Computed values

| Compound | Space group | Method | Density of states within about 0.2 eV of the Fermi energy [states/eV per atom] |
|---|---|---|---|
| HfTiNbN₃ | P3m1 | DFT (PBE) | 0.365 |